Calculated properties

Q: What does HISS+SOC give for Mg₂N₃V (space group #15)?
A: The calculated E_g is 1.8 eV.